Simulation summary

unmodified molybdenum (110), ordered monolayer of the phosphonic acid C11H25O4P (R-PO(OH)2 → RPO3H* + ½ H2, R = 11-hydroxyundecyl), surface density 3.58 molecules per nm², 1 in each cell by rev-vdW-DF2 (remark: not checked against measurements) => reaction energy per molecule relative to the uncoated surface and gas-phase molecules (negative = favorable) -3.51 eV, ΔE_rxn per unit area (vs uncoated surface + gas, negative if exothermic) -12.5 eV/nm², work function of the bare surface 4.86 eV